Relaxed structures from a DFT study of Fe on Ga's site next to Mg on Ga's site in Ga2O3 (C2/m)

They can include metastable forms and reference structures, such as a clean host or a free molecule. Learned potentials proposed many of the starting structures, and made any amorphous part.

A periodic cell (FeGa66MgO102, charge +1, net moment 3 μB), relaxed in HSE06:
170
Lattice="-3.3664 -4.563 -11.2802 -1.3865 -12.168 5.6401 -10.8923 6.084 -5.6401" pbc="T T T"
Ga -13.575 1.522 -15.264
O -13.094 -4.563 -13.488
O -13.108 -1.529 -13.489
O -13.113 1.519 -13.489
Ga -10.193 -3.041 -12.936
Ga -10.194 0.001 -12.944
O -9.206 -1.518 -12.653
O -9.209 -4.566 -12.642
Ga -13.437 -6.088 -12.33
Ga -13.438 -3.052 -12.331
Ga -13.437 -0.002 -12.346
O -11.547 -0.003 -11.657
O -11.544 -6.093 -11.648
O -5.416 -4.578 -11.636
O -11.545 -3.036 -11.641
O -13.599 -7.613 -10.922
O -7.466 -6.101 -10.901
O -13.597 -4.562 -10.929
O -7.462 -3.046 -10.911
O -13.602 -1.516 -10.919
Ga -11.7 1.523 -10.259
Ga -11.735 -10.649 -10.232
Ga -11.712 -7.603 -10.238
Ga -5.574 -6.067 -10.22
Ga -11.719 -4.556 -10.222
Ga -5.579 -3.034 -10.225
Ga -11.697 -1.525 -10.249
O -9.781 -7.61 -9.933
O -3.666 -6.093 -9.907
O -9.801 -4.556 -9.906
O -9.791 -1.516 -9.907
O -9.792 1.517 -9.907
Ga -8.834 -9.137 -9.611
Ga -8.823 -6.077 -9.604
Ga -8.807 -3.039 -9.615
Ga -8.793 0.001 -9.624
O -12.035 -12.177 -9.081
O -12.042 -9.124 -9.081
O -5.93 -7.611 -9.085
O -12.025 -6.089 -9.084
O -5.917 -4.561 -9.066
O -12.066 -3.021 -9.062
O -5.913 -1.516 -9.072
O -12.063 0.002 -9.102
O -12.074 3.022 -9.071
O -8.338 -12.156 -7.859
O -8.336 -9.126 -7.856
O -8.35 -6.082 -7.836
O -8.355 -3.039 -7.838
O -8.35 0.001 -7.844
Ga -11.562 0.003 -7.356
Ga -5.461 -13.69 -7.298
Ga -5.445 -10.65 -7.314
Ga -11.592 -9.126 -7.301
Ga -5.461 -7.607 -7.303
Ga -11.599 -6.085 -7.3
Ga -5.458 -4.562 -7.292
Ga -11.6 -3.039 -7.279
Ga -5.446 -1.515 -7.298
Ga -11.59 3.038 -7.305
O -4.46 -12.172 -7.037
O -10.594 -10.644 -7.021
O -4.466 -9.124 -7.016
O -10.601 -7.607 -7.021
O -4.471 -6.089 -7.01
O -10.61 -4.562 -7.012
O -4.472 -3.045 -6.991
O -10.606 -1.509 -7.005
O -10.606 1.517 -7.002
O -10.611 4.553 -6.995
Ga -8.681 -13.683 -6.692
Ga -8.68 -10.643 -6.682
Ga -8.695 -7.606 -6.683
Ga -8.702 -4.558 -6.682
Ga -2.553 -3.036 -6.693
Ga -8.681 -1.518 -6.683
Ga -8.673 1.521 -6.685
O -6.803 -13.688 -6.004
O -6.786 -10.635 -6.015
O -12.936 -9.143 -6.005
O -6.798 -7.606 -6
O -12.925 -6.104 -5.995
O -6.802 -4.562 -5.991
O -6.789 -1.529 -5.995
O -6.789 1.522 -6.001
O -8.843 -12.162 -5.287
O -8.845 -9.121 -5.28
O -8.866 -6.08 -5.271
O -2.713 -4.579 -5.275
O -8.85 -3.045 -5.27
O -2.707 -1.544 -5.279
O -8.836 0.001 -5.276
O -8.838 3.046 -5.279
Ga -6.951 -12.167 -4.596
Ga -6.95 -9.124 -4.591
Ga -13.106 -7.609 -4.593
Ga -6.991 -6.077 -4.605
Ga -6.958 -3.04 -4.591
Ga -6.945 -0.002 -4.593
Ga -6.94 3.035 -4.599
O -5.054 -15.21 -4.271
O -5.041 -12.171 -4.299
O -11.192 -7.619 -4.266
O -5.069 -6.077 -4.274
O -11.201 -4.559 -4.26
O -11.171 -1.508 -4.276
O -5.04 -0.01 -4.255
O -11.174 1.518 -4.291
O -5.018 -9.115 -4.226
O -5.031 -3.056 -4.218
Ga -4.058 -13.69 -3.984
Ga -4.033 -10.666 -3.966
Ga -10.19 -9.129 -3.981
Ga -4.072 -7.577 -4.036
Ga -10.222 -6.086 -3.98
Ga -4.062 -4.582 -4.015
Ga -10.2 -3.046 -3.983
Ga -4.039 -1.522 -3.982
Ga -10.173 0.002 -3.98
Ga -10.182 3.043 -3.988
O -7.295 -10.645 -3.45
O -7.288 -7.584 -3.436
O -7.278 -4.57 -3.418
O -7.289 -1.527 -3.431
O -7.277 1.522 -3.434
O -3.6 -13.701 -2.21
O -3.529 -10.703 -2.236
O -9.734 -9.126 -2.204
O -3.622 -7.367 -2.182
O -9.753 -6.086 -2.206
O -3.66 -4.673 -2.152
O -9.736 -3.045 -2.209
O -3.589 -1.534 -2.197
O -3.597 1.522 -2.2
Ga -6.83 -10.637 -1.669
Ga -6.849 -7.631 -1.664
Ga -6.833 -4.548 -1.652
Ga -6.835 -1.517 -1.658
O -5.849 -12.163 -1.375
O -5.872 -9.116 -1.402
O -11.999 -4.562 -1.371
O -5.829 -3.044 -1.369
O -5.768 -6.086 -1.349
Ga -3.924 -12.152 -1.066
Ga -10.083 -4.563 -1.054
Mg -3.939 -9.172 -1.013
Ga -10.078 -7.605 -1.049
Fe -3.938 -6.088 -1.027
Ga -3.946 -2.994 -1.007
Ga -3.931 0.014 -1.046
O -2.12 -6.055 -0.46
O -8.178 -7.581 -0.369
O -8.171 -4.576 -0.374
O -2.068 -3.082 -0.374
O -2.011 -9.076 -0.319
O -4.097 -7.43 0.325
O -4.112 -4.643 0.314
O -4.08 -10.708 0.395
O -10.245 -6.083 0.364
Ga -2.224 -10.656 1.042
Ga -2.175 -7.644 1.059
Ga -2.18 -4.545 1.06
O -6.394 -9.122 1.349
O -6.448 -6.079 1.347
Ga -5.422 -10.661 1.658
Ga -5.46 -7.582 1.66
O -2.537 -12.183 2.216
O -2.59 -9.119 2.21
O -2.503 -6.084 2.166
Ga -2.087 -12.173 3.986

A periodic cell (FeGa66MgO102, net moment 4 μB), relaxed in HSE06:
170
Lattice="-3.3664 -4.563 -11.2802 -1.3865 -12.168 5.6401 -10.8923 6.084 -5.6401" pbc="T T T"
Ga -13.549 1.521 -15.261
O -13.093 -4.567 -13.487
O -13.092 -1.52 -13.486
O -13.092 1.527 -13.484
Ga -10.201 0.016 -12.951
Ga -10.198 -3.037 -12.943
O -9.221 -1.514 -12.656
O -9.224 -4.568 -12.642
Ga -13.447 -6.084 -12.331
Ga -13.429 -3.044 -12.329
Ga -13.423 0.003 -12.325
O -11.555 -6.086 -11.647
O -5.41 -4.574 -11.641
O -11.542 -3.049 -11.642
O -11.546 -0.002 -11.639
O -13.618 -7.604 -10.924
O -7.466 -6.095 -10.905
O -13.602 -4.565 -10.921
O -7.461 -3.06 -10.917
O -13.588 -1.52 -10.918
Ga -11.707 -10.647 -10.237
Ga -11.743 -7.599 -10.246
Ga -5.561 -6.082 -10.236
Ga -11.716 -4.559 -10.24
Ga -5.574 -3.037 -10.236
Ga -11.703 -1.518 -10.235
Ga -11.696 1.521 -10.238
O -9.828 -7.592 -9.929
O -3.647 -6.083 -9.907
O -9.796 -4.57 -9.884
O -9.799 -1.528 -9.899
O -9.772 1.523 -9.919
Ga -8.83 -9.091 -9.642
Ga -8.822 -6.095 -9.637
Ga -8.802 -3.043 -9.629
Ga -8.792 -0.011 -9.626
O -12.058 -12.17 -9.091
O -12.077 -9.118 -9.101
O -5.892 -7.597 -9.069
O -12.07 -6.075 -9.085
O -5.919 -4.569 -9.072
O -12.05 -3.042 -9.077
O -5.896 -1.524 -9.071
O -12.039 0.004 -9.072
O -12.049 3.036 -9.07
O -8.295 -12.215 -7.873
O -8.361 -8.913 -7.83
O -8.391 -6.15 -7.819
O -8.352 -3.054 -7.847
O -8.354 -0.004 -7.842
Ga -5.456 -13.691 -7.3
Ga -5.453 -10.646 -7.275
Ga -11.639 -9.138 -7.317
Ga -5.413 -7.601 -7.299
Ga -11.63 -6.077 -7.309
Ga -5.444 -4.564 -7.303
Ga -11.594 -3.043 -7.302
Ga -5.452 -1.519 -7.3
Ga -11.589 -0.001 -7.295
Ga -11.588 3.04 -7.296
O -4.462 -12.172 -7.019
O -10.65 -10.626 -7.045
O -4.441 -9.128 -7.018
O -10.66 -7.605 -7.024
O -4.442 -6.072 -7.009
O -10.604 -4.573 -7.022
O -4.468 -3.043 -6.998
O -10.602 -1.526 -7.006
O -10.599 1.52 -7.01
O -10.599 4.562 -7.014
Ga -8.68 -13.662 -6.702
Mg -8.701 -10.661 -6.655
Fe -8.718 -7.607 -6.667
Ga -8.702 -4.542 -6.679
Ga -2.556 -3.041 -6.68
Ga -8.688 -1.517 -6.69
Ga -8.685 1.523 -6.695
O -6.784 -13.706 -5.998
O -6.75 -10.612 -5.96
O -12.958 -9.115 -5.993
O -6.731 -7.582 -5.983
O -12.953 -6.077 -5.999
O -6.811 -4.59 -6.018
O -6.802 -1.537 -6.004
O -6.802 1.519 -6.01
O -8.846 -8.989 -5.294
O -8.867 -6.162 -5.336
O -2.702 -4.559 -5.272
O -8.855 -3.067 -5.277
O -2.727 -1.515 -5.268
O -8.849 -0.01 -5.276
O -8.847 3.041 -5.286
O -8.835 -12.226 -5.247
Ga -6.969 -12.154 -4.604
Ga -6.915 -9.124 -4.613
Ga -13.119 -7.608 -4.59
Ga -6.901 -6.104 -4.606
Ga -6.958 -3.048 -4.595
Ga -6.965 -0.001 -4.593
Ga -6.958 3.042 -4.598
O -5.043 -15.219 -4.266
O -5.048 -12.166 -4.258
O -11.205 -7.608 -4.275
O -5.008 -6.078 -4.256
O -11.17 -4.575 -4.292
O -5.046 -3.05 -4.263
O -11.184 -1.519 -4.271
O -5.055 0.002 -4.267
O -11.174 1.524 -4.27
O -5.013 -9.119 -4.249
Ga -4.068 -13.69 -3.977
Ga -4.047 -10.653 -3.977
Ga -10.196 -9.112 -3.989
Ga -4.024 -7.603 -3.97
Ga -10.212 -6.102 -3.987
Ga -4.03 -4.554 -3.968
Ga -10.206 -3.044 -3.978
Ga -4.071 -1.518 -3.973
Ga -10.193 0 -3.978
Ga -10.183 3.044 -3.981
O -7.303 -4.588 -3.459
O -7.322 -10.625 -3.439
O -7.269 -7.599 -3.442
O -7.298 -1.531 -3.438
O -7.299 1.519 -3.437
O -3.608 -13.687 -2.199
O -3.593 -10.65 -2.199
O -9.735 -9.121 -2.215
O -3.58 -7.6 -2.194
O -9.731 -6.089 -2.223
O -3.59 -4.56 -2.189
O -9.735 -3.046 -2.209
O -3.608 -1.521 -2.198
O -3.606 1.514 -2.204
Ga -6.846 -10.638 -1.669
Ga -6.828 -7.603 -1.664
Ga -6.845 -4.569 -1.677
Ga -6.843 -1.525 -1.662
O -5.861 -12.16 -1.368
O -5.845 -9.126 -1.376
O -5.846 -6.079 -1.362
O -11.987 -4.568 -1.381
O -5.855 -3.049 -1.379
Ga -10.077 -4.569 -1.053
Ga -3.95 -12.163 -1.041
Ga -3.932 -9.126 -1.043
Ga -10.07 -7.605 -1.05
Ga -3.931 -6.086 -1.036
Ga -3.935 -3.04 -1.042
Ga -3.938 0.009 -1.044
O -2.041 -9.13 -0.364
O -8.177 -7.596 -0.372
O -2.04 -6.076 -0.352
O -8.186 -4.568 -0.378
O -2.041 -3.039 -0.359
O -10.236 -6.086 0.349
O -4.104 -10.642 0.369
O -4.093 -7.599 0.362
O -4.097 -4.55 0.381
Ga -2.21 -10.649 1.043
Ga -2.211 -7.598 1.059
Ga -2.196 -4.558 1.057
O -6.437 -9.123 1.35
O -6.414 -6.068 1.406
Ga -5.452 -10.641 1.663
Ga -5.43 -7.614 1.677
O -2.544 -12.168 2.207
O -2.518 -9.133 2.198
O -2.548 -6.07 2.221
Ga -2.087 -12.171 3.982

A periodic cell (FeGa66MgO102, charge -1, net moment 5 μB), relaxed in HSE06:
170
Lattice="-3.3664 -4.563 -11.2802 -1.3865 -12.168 5.6401 -10.8923 6.084 -5.6401" pbc="T T T"
Ga -13.546 1.519 -15.257
O -13.103 -4.566 -13.487
O -13.102 -1.523 -13.484
O -13.092 1.522 -13.481
Ga -10.208 -3.042 -12.94
Ga -10.212 0.007 -12.948
O -9.223 -4.566 -12.65
O -9.229 -1.522 -12.653
Ga -13.449 -6.087 -12.331
Ga -13.446 -3.045 -12.327
Ga -13.437 -0.001 -12.322
O -11.557 -6.085 -11.653
O -5.404 -4.571 -11.642
O -11.558 -3.047 -11.646
O -11.559 -0.01 -11.638
O -13.606 -7.605 -10.924
O -7.462 -6.087 -10.914
O -13.61 -4.564 -10.919
O -7.463 -3.064 -10.911
O -13.608 -1.523 -10.915
Ga -11.706 -10.653 -10.234
Ga -11.717 -7.605 -10.243
Ga -5.562 -6.079 -10.236
Ga -11.72 -4.56 -10.24
Ga -5.566 -3.035 -10.237
Ga -11.716 -1.519 -10.235
Ga -11.7 1.52 -10.236
O -9.807 -7.6 -9.932
O -3.644 -6.083 -9.91
O -9.808 -4.561 -9.918
O -9.809 -1.528 -9.902
O -9.789 1.517 -9.903
Ga -8.812 -9.125 -9.631
Ga -8.817 -6.081 -9.628
Ga -8.811 -3.044 -9.623
Ga -8.797 -0.012 -9.629
O -12.067 -12.179 -9.088
O -12.071 -9.123 -9.098
O -5.883 -7.595 -9.077
O -12.062 -6.08 -9.086
O -5.893 -4.56 -9.077
O -12.06 -3.042 -9.077
O -5.886 -1.527 -9.067
O -12.053 0.002 -9.073
O -12.047 3.04 -9.072
O -8.298 -12.243 -7.875
O -8.296 -9.073 -7.901
O -8.351 -6.053 -7.86
O -8.361 -3.04 -7.844
O -8.363 -0.005 -7.842
Ga -5.456 -13.691 -7.299
Ga -5.468 -10.649 -7.278
Ga -11.618 -9.141 -7.315
Ga -5.442 -7.603 -7.296
Ga -11.608 -6.084 -7.309
Ga -5.446 -4.56 -7.301
Ga -11.597 -3.043 -7.304
Ga -5.443 -1.52 -7.296
Ga -11.593 -0.001 -7.3
Ga -11.587 3.041 -7.299
O -4.462 -12.173 -7.02
O -10.657 -10.644 -7.039
O -4.457 -9.127 -7.02
O -10.642 -7.609 -7.031
O -4.452 -6.078 -7.015
O -10.613 -4.565 -7.017
O -4.456 -3.042 -7.002
O -10.609 -1.523 -7.01
O -10.606 1.518 -7.008
O -10.601 4.562 -7.01
Ga -8.686 -13.669 -6.692
Mg -8.687 -10.658 -6.677
Fe -8.688 -7.644 -6.721
Ga -8.693 -4.564 -6.68
Ga -2.547 -3.042 -6.678
Ga -8.692 -1.522 -6.687
Ga -8.69 1.518 -6.692
O -6.78 -13.717 -5.995
O -12.949 -9.119 -5.994
O -6.755 -7.583 -5.985
O -12.943 -6.078 -6.001
O -6.789 -4.549 -6.008
O -6.794 -1.52 -6.005
O -6.801 1.515 -6.003
O -6.737 -10.649 -5.943
O -8.841 -6.036 -5.265
O -2.707 -4.561 -5.273
O -8.851 -3.034 -5.278
O -2.712 -1.515 -5.268
O -8.852 -0.004 -5.275
O -8.851 3.036 -5.279
O -8.836 -12.246 -5.244
O -8.832 -9.079 -5.234
Ga -6.966 -12.158 -4.602
Ga -6.965 -9.138 -4.6
Ga -13.095 -7.607 -4.592
Ga -6.956 -6.09 -4.598
Ga -6.954 -3.044 -4.6
Ga -6.961 -0.002 -4.595
Ga -6.962 3.037 -4.596
O -5.03 -15.217 -4.265
O -5.039 -12.176 -4.251
O -11.185 -7.603 -4.268
O -5.036 -6.074 -4.265
O -11.184 -4.565 -4.274
O -5.038 -3.037 -4.267
O -11.183 -1.523 -4.275
O -5.048 0.002 -4.264
O -11.178 1.522 -4.273
O -5.04 -9.122 -4.248
Ga -4.051 -13.692 -3.975
Ga -4.063 -10.648 -3.977
Ga -10.181 -9.124 -3.988
Ga -4.059 -7.601 -3.976
Ga -10.189 -6.084 -3.989
Ga -4.049 -4.557 -3.977
Ga -10.199 -3.045 -3.984
Ga -4.056 -1.514 -3.973
Ga -10.198 -0.002 -3.98
Ga -10.19 3.041 -3.979
O -7.303 -10.651 -3.413
O -7.277 -7.599 -3.427
O -7.282 -4.559 -3.438
O -7.295 -1.525 -3.439
O -7.304 1.514 -3.435
O -3.594 -13.689 -2.197
O -3.598 -10.646 -2.199
O -9.748 -9.128 -2.201
O -3.593 -7.6 -2.201
O -9.739 -6.086 -2.21
O -3.591 -4.559 -2.203
O -9.737 -3.045 -2.211
O -3.599 -1.52 -2.199
O -3.605 1.507 -2.197
Ga -6.835 -10.646 -1.652
Ga -6.829 -7.603 -1.657
Ga -6.833 -4.562 -1.664
Ga -6.842 -1.523 -1.663
O -5.847 -12.167 -1.353
O -5.845 -9.125 -1.363
O -5.843 -6.079 -1.368
O -11.985 -4.566 -1.375
O -5.847 -3.04 -1.375
Ga -10.071 -7.606 -1.051
Ga -10.072 -4.567 -1.052
Ga -3.937 -12.165 -1.04
Ga -3.934 -9.121 -1.041
Ga -3.931 -6.082 -1.04
Ga -3.931 -3.041 -1.043
Ga -3.939 0.003 -1.036
O -2.045 -9.126 -0.366
O -8.183 -7.607 -0.371
O -2.041 -6.082 -0.36
O -8.183 -4.565 -0.376
O -2.039 -3.039 -0.364
O -4.099 -10.644 0.373
O -4.095 -7.603 0.363
O -10.232 -6.088 0.356
O -4.091 -4.559 0.355
Ga -2.205 -10.649 1.046
Ga -2.211 -7.604 1.056
Ga -2.205 -4.561 1.056
O -6.441 -9.133 1.353
O -6.428 -6.091 1.36
Ga -5.447 -10.642 1.67
Ga -5.438 -7.617 1.678
O -2.542 -12.17 2.207
O -2.524 -9.133 2.201
O -2.525 -6.082 2.211
Ga -2.082 -12.169 3.981

A periodic cell (FeGa66MgO102, charge +1, net moment 3 μB), relaxed in DD-r2SCAN (26.5% exact exchange):
170
Lattice="-3.3153 -4.5262 -11.2031 -1.3831 -12.0698 5.6015 -10.7797 6.0349 -5.6015" pbc="T T T"
Ga -13.417 1.51 -15.159
O -12.94 -4.525 -13.394
O -12.954 -1.516 -13.396
O -12.958 1.507 -13.397
Ga -10.082 0.001 -12.855
Ga -10.082 -3.017 -12.848
O -9.099 -4.529 -12.558
O -9.096 -1.506 -12.569
Ga -13.289 -0.002 -12.259
Ga -13.288 -6.038 -12.244
Ga -13.29 -3.025 -12.244
O -11.414 -6.043 -11.565
O -5.343 -4.54 -11.553
O -11.415 -3.011 -11.557
O -11.417 -0.002 -11.574
O -13.454 -4.525 -10.857
O -13.455 -7.551 -10.85
O -7.381 -6.05 -10.831
O -7.377 -3.021 -10.841
O -13.459 -1.503 -10.847
Ga -11.608 -10.562 -10.162
Ga -11.586 -7.541 -10.169
Ga -5.507 -6.016 -10.152
Ga -11.593 -4.518 -10.153
Ga -5.511 -3.009 -10.156
Ga -11.573 -1.511 -10.18
Ga -11.574 1.512 -10.189
O -9.673 -7.548 -9.863
O -3.617 -6.044 -9.836
O -9.695 -4.518 -9.836
O -9.686 -1.502 -9.836
O -9.686 1.505 -9.836
Ga -8.69 0.001 -9.557
Ga -8.73 -9.061 -9.541
Ga -8.718 -6.026 -9.539
Ga -8.704 -3.013 -9.549
O -11.913 -12.078 -9.018
O -11.919 -9.05 -9.018
O -5.868 -7.547 -9.02
O -11.903 -6.04 -9.022
O -5.855 -4.523 -9.005
O -11.946 -2.996 -9
O -5.852 -1.504 -9.009
O -11.941 0.004 -9.039
O -11.954 2.997 -9.007
O -8.238 -12.057 -7.804
O -8.236 -9.052 -7.8
O -8.25 -6.033 -7.783
O -8.255 -3.015 -7.785
O -8.252 0.001 -7.79
Ga -5.387 -10.564 -7.263
Ga -11.476 -9.052 -7.251
Ga -5.402 -7.544 -7.251
Ga -11.484 -6.036 -7.251
Ga -11.441 0.002 -7.308
Ga -11.474 3.015 -7.253
Ga -5.402 -13.58 -7.246
Ga -5.401 -4.524 -7.243
Ga -11.486 -3.017 -7.23
Ga -5.388 -1.503 -7.249
O -4.405 -12.073 -6.991
O -10.48 -10.558 -6.975
O -4.411 -9.049 -6.972
O -10.487 -7.546 -6.975
O -4.415 -6.038 -6.965
O -10.497 -4.525 -6.967
O -10.493 -1.499 -6.959
O -10.492 1.506 -6.955
O -4.416 -3.02 -6.947
O -10.497 4.517 -6.949
Ga -8.588 -13.573 -6.645
Ga -8.586 -10.557 -6.633
Ga -8.6 -7.544 -6.636
Ga -8.607 -4.521 -6.637
Ga -2.516 -3.012 -6.647
Ga -8.587 -1.507 -6.636
Ga -8.579 1.509 -6.638
O -6.727 -13.578 -5.958
O -6.71 -10.549 -5.969
O -12.802 -9.069 -5.96
O -6.722 -7.544 -5.955
O -6.713 -1.517 -5.951
O -6.714 1.508 -5.956
O -12.789 -6.056 -5.949
O -6.726 -4.524 -5.947
O -8.754 -12.064 -5.254
O -8.755 -9.047 -5.246
O -8.776 -6.031 -5.24
O -2.682 -4.54 -5.243
O -8.761 -3.02 -5.238
O -2.676 -1.531 -5.246
O -8.748 0.001 -5.244
O -8.749 3.021 -5.245
Ga -6.88 -12.068 -4.564
Ga -6.878 -9.051 -4.559
Ga -12.976 -7.548 -4.562
Ga -6.916 -6.028 -4.575
Ga -6.887 -3.015 -4.561
Ga -6.875 -0.001 -4.562
Ga -6.869 3.011 -4.568
O -4.99 -12.073 -4.266
O -11.063 1.506 -4.259
O -5.001 -15.087 -4.238
O -4.968 -9.041 -4.196
O -11.081 -7.558 -4.233
O -5.016 -6.027 -4.24
O -11.09 -4.522 -4.226
O -4.981 -3.03 -4.188
O -11.061 -1.495 -4.243
O -4.989 -0.009 -4.223
Ga -4.008 -13.579 -3.955
Ga -10.082 -9.055 -3.952
Ga -4.022 -7.516 -3.998
Ga -10.114 -6.037 -3.952
Ga -4.014 -4.543 -3.987
Ga -10.092 -3.02 -3.954
Ga -3.991 -1.508 -3.956
Ga -10.065 0.003 -3.95
Ga -10.074 3.019 -3.959
Ga -3.987 -10.578 -3.939
O -7.23 -10.56 -3.424
O -7.224 -7.522 -3.413
O -7.214 -4.533 -3.396
O -7.224 -1.514 -3.408
O -7.213 1.511 -3.409
O -3.553 -13.591 -2.194
O -3.481 -10.621 -2.222
O -9.63 -9.052 -2.188
O -3.563 -7.324 -2.169
O -9.649 -6.036 -2.191
O -9.632 -3.02 -2.194
O -3.545 -1.519 -2.184
O -3.553 1.51 -2.186
O -3.607 -4.626 -2.142
Ga -6.768 -10.553 -1.656
Ga -6.789 -7.57 -1.654
Ga -6.773 -4.511 -1.644
Ga -6.774 -1.505 -1.648
O -5.789 -12.067 -1.368
O -5.816 -9.043 -1.393
O -11.881 -4.525 -1.362
O -5.772 -3.02 -1.362
O -5.712 -6.037 -1.349
Ga -3.884 -12.055 -1.055
Mg -3.897 -9.097 -1.011
Ga -9.98 -7.543 -1.041
Fe -3.898 -6.038 -1.014
Ga -9.985 -4.525 -1.045
Ga -3.905 -2.967 -1.004
Ga -3.892 0.015 -1.039
O -2.093 -6.005 -0.452
O -8.099 -7.519 -0.362
O -8.092 -4.539 -0.367
O -2.046 -3.055 -0.366
O -1.987 -9.005 -0.309
O -4.06 -7.376 0.325
O -4.076 -4.602 0.314
O -4.045 -10.623 0.388
O -10.152 -6.034 0.359
Ga -2.206 -10.571 1.034
Ga -2.158 -7.586 1.057
Ga -2.163 -4.503 1.059
O -6.341 -9.048 1.344
O -6.39 -6.029 1.339
Ga -5.371 -10.574 1.647
Ga -5.409 -7.523 1.653
O -2.525 -12.084 2.202
O -2.579 -9.047 2.198
O -2.492 -6.034 2.153
Ga -2.079 -12.074 3.959

A periodic cell (FeGa66MgO102, net moment 4 μB), relaxed in DD-r2SCAN (26.5% exact exchange):
170
Lattice="-3.3153 -4.5262 -11.2031 -1.3831 -12.0698 5.6015 -10.7797 6.0349 -5.6015" pbc="T T T"
Ga -13.39 1.509 -15.155
O -12.94 -4.53 -13.395
O -12.94 -1.507 -13.393
O -12.937 1.515 -13.391
Ga -10.086 -3.013 -12.855
Ga -10.088 0.013 -12.862
O -9.113 -4.531 -12.559
O -9.11 -1.504 -12.572
Ga -13.299 -6.035 -12.247
Ga -13.282 -3.019 -12.244
Ga -13.275 0.003 -12.24
O -11.425 -6.036 -11.564
O -5.336 -4.537 -11.558
O -11.413 -3.024 -11.559
O -11.415 -0.002 -11.556
O -13.474 -7.542 -10.854
O -13.46 -4.527 -10.85
O -7.38 -6.044 -10.837
O -7.375 -3.035 -10.847
O -13.447 -1.508 -10.847
Ga -11.581 -10.561 -10.166
Ga -11.614 -7.537 -10.177
Ga -5.493 -6.032 -10.167
Ga -11.591 -4.521 -10.171
Ga -5.505 -3.012 -10.166
Ga -11.58 -1.505 -10.166
Ga -11.571 1.509 -10.168
O -9.719 -7.528 -9.855
O -3.598 -6.033 -9.837
O -9.691 -4.53 -9.818
O -9.694 -1.514 -9.829
O -9.668 1.51 -9.846
Ga -8.727 -9.018 -9.576
Ga -8.717 -6.041 -9.572
Ga -8.7 -3.015 -9.565
Ga -8.69 -0.011 -9.559
O -11.937 -12.072 -9.027
O -11.954 -9.044 -9.038
O -5.83 -7.534 -9.008
O -11.948 -6.026 -9.023
O -5.856 -4.531 -9.009
O -11.931 -3.017 -9.014
O -5.832 -1.512 -9.007
O -11.922 0.004 -9.009
O -11.928 3.012 -9.008
O -8.193 -12.12 -7.819
O -8.247 -8.853 -7.78
O -8.284 -6.085 -7.773
O -8.252 -3.024 -7.796
O -8.255 -0.003 -7.789
Ga -5.398 -13.581 -7.251
Ga -11.52 -9.064 -7.267
Ga -5.357 -7.54 -7.252
Ga -11.51 -6.028 -7.26
Ga -5.385 -4.527 -7.253
Ga -11.478 -3.018 -7.253
Ga -5.396 -10.561 -7.227
Ga -5.393 -1.507 -7.249
Ga -11.474 -0.001 -7.246
Ga -11.472 3.016 -7.247
O -4.407 -12.074 -6.974
O -10.537 -10.542 -6.998
O -4.389 -9.054 -6.972
O -10.538 -7.543 -6.982
O -4.388 -6.024 -6.964
O -10.49 -4.535 -6.976
O -4.412 -3.018 -6.953
O -10.489 -1.513 -6.961
O -10.486 1.508 -6.964
O -10.485 4.525 -6.969
Ga -8.585 -13.554 -6.653
Mg -8.605 -10.579 -6.608
Fe -8.619 -7.543 -6.618
Ga -8.605 -4.502 -6.639
Ga -2.519 -3.016 -6.633
Ga -8.594 -1.503 -6.644
Ga -8.592 1.511 -6.647
O -6.706 -13.597 -5.952
O -12.815 -6.029 -5.955
O -6.734 -4.55 -5.973
O -6.725 -1.523 -5.959
O -6.726 1.507 -5.963
O -6.673 -10.53 -5.913
O -12.821 -9.041 -5.949
O -6.663 -7.52 -5.944
O -8.755 -8.928 -5.253
O -8.775 -6.107 -5.298
O -8.758 3.017 -5.252
O -8.746 -12.132 -5.213
O -2.671 -4.522 -5.24
O -8.765 -3.039 -5.246
O -2.694 -1.502 -5.236
O -8.76 -0.008 -5.243
Ga -6.897 -12.058 -4.572
Ga -6.849 -9.055 -4.577
Ga -12.987 -7.546 -4.56
Ga -6.832 -6.051 -4.572
Ga -6.887 -3.022 -4.565
Ga -6.893 0 -4.563
Ga -6.887 3.017 -4.566
O -11.059 -4.537 -4.26
O -4.99 -15.096 -4.233
O -4.995 -12.068 -4.225
O -4.964 -9.044 -4.217
O -11.09 -7.547 -4.244
O -4.957 -6.028 -4.225
O -4.994 -3.025 -4.232
O -11.074 -1.506 -4.239
O -5.002 0.002 -4.235
O -11.065 1.512 -4.238
Ga -10.088 -9.042 -3.958
Ga -10.103 -6.052 -3.956
Ga -10.097 -3.018 -3.951
Ga -10.086 0.001 -3.951
Ga -10.077 3.019 -3.953
Ga -4.017 -13.579 -3.95
Ga -4 -10.566 -3.95
Ga -3.977 -7.542 -3.942
Ga -3.982 -4.517 -3.941
Ga -4.02 -1.505 -3.947
O -7.255 -10.542 -3.411
O -7.203 -7.537 -3.418
O -7.238 -4.549 -3.434
O -7.232 -1.518 -3.415
O -7.234 1.507 -3.413
O -3.561 -13.577 -2.185
O -3.548 -10.563 -2.185
O -9.632 -9.047 -2.198
O -3.537 -7.538 -2.179
O -9.628 -6.039 -2.206
O -3.546 -4.523 -2.175
O -9.632 -3.021 -2.195
O -3.562 -1.508 -2.185
O -3.559 1.501 -2.19
Ga -6.783 -10.553 -1.655
Ga -6.766 -7.542 -1.652
Ga -6.783 -4.531 -1.665
Ga -6.782 -1.512 -1.651
O -5.801 -12.063 -1.359
O -5.786 -9.052 -1.368
O -5.788 -6.029 -1.356
O -11.869 -4.53 -1.374
O -5.796 -3.024 -1.371
Ga -3.909 -12.065 -1.034
Ga -3.893 -9.052 -1.035
Ga -9.972 -7.543 -1.04
Ga -3.892 -6.036 -1.028
Ga -9.979 -4.53 -1.044
Ga -3.895 -3.014 -1.035
Ga -3.898 0.008 -1.037
O -2.019 -9.055 -0.358
O -8.097 -7.535 -0.365
O -8.105 -4.53 -0.37
O -2.02 -3.014 -0.354
O -2.019 -6.027 -0.346
O -10.142 -6.037 0.345
O -4.068 -10.557 0.362
O -4.059 -7.538 0.356
O -4.063 -4.513 0.374
Ga -2.191 -10.563 1.035
Ga -2.18 -4.52 1.048
Ga -2.195 -7.537 1.051
O -6.381 -9.05 1.345
O -6.36 -6.019 1.398
Ga -5.398 -10.555 1.652
Ga -5.378 -7.552 1.666
O -2.529 -12.07 2.191
O -2.505 -9.059 2.183
O -2.538 -6.02 2.206
Ga -2.079 -12.072 3.955
